Calculated properties

## Bi3SiS6 in Cmc21
r²SCAN+rVV10 results
field gradient Vzz (Si): -1.54 ×10²¹ V/m²
field gradient's asymmetry (Si): 0.10